Simulation summary

Rh7Al [Fm-3m], neutral Al vacancy, 32-atom cell, Al-rich by r2SCAN → E_f 3.79 eV
SnTe2 [Pa-3], (110) facet, 7.9 Å film by vdW-DF3-opt2 (remark: doubtful: the cells may differ in a second way, such as a distortion that only some of them made, so their differences needn't come from the stated change) → E_vac − E_VBM 4.58 eV
B2 AlRu [Pm-3m], arsenic-on-ruthenium substitution (As_Ru), 12.5% As by PBEsol (remark: doubtful) → density of states within about 0.4 eV of the Fermi energy 0.568 states/eV per atom
OPtTi3 [I4/mcm], zirconium-on-titanium substitution (Zr_Ti) (15-fold site), 16.7% Zr by BEEF-vdW → density of states within about 0.4 eV of the Fermi energy 1.006 states/eV per atom
L12 Fe3Ga [Pm-3m] by GAM → density of states within about 0.4 eV of the Fermi energy 0.608 states/eV per atom, degree of spin polarisation around E_F -54.25 %, largest local spin magnetic moment μ_spin 2.481 μ_B; vs expt.: Fe3Ga (Fm-3m): ordered moment 1.5 μB (for Fe, 298 K, site A)
In3SSe2 [C2/m], iodine-on-sulfur substitution (I_S), 1 in 6 by HSE06+D3(BJ) (remark: doubtful: it includes the strain energy of another functional's geometry) → substitutional energy 0.91 eV
Y5Ir2 [P-1], Pd substituting for Ir, 1 in 8 by HSE06 → density of states within about 0.4 eV of the Fermi energy 0.800 states/eV per atom
AgBSe2, sheet by PBEsol → EA 4.23 eV
Ba2TiFeO6 [Fm-3m], neutral Fe vacancy, 40-atom cell by SOGGA → density of states within about 0.4 eV of the Fermi energy 0.371 states/eV per atom, degree of spin polarisation around E_F -21.14 %, cell spin magnetic moment 8.558 μ_B, largest local spin magnetic moment μ_spin 2.162 μ_B
Cs3AgF4 [Immm], (100) surface, 4.0 Å film by PBEsol → surface energy γ 0.15 J/m^2
Ca2CoNPt [P4/mmm], neutral cobalt-on-platinum antisite defect (Co_Pt), 30-atom cell by r2SCAN+rVV10 (remark: doubtful) → degree of spin polarisation around E_F -50.80 %, cell spin magnetic moment 5.218 μ_B, largest local spin magnetic moment μ_spin 1.956 μ_B
Pb4Se7Sn3 [C2/m], indium-on-lead substitution (In_Pb) (site 2 of 2), 1 in 12 by HSE06 → calculated largest eigenvalue gap in the neighborhood of the Fermi level 0.253 eV, calculated HOMO-LUMO energy gap ΔE_HL 0.000 eV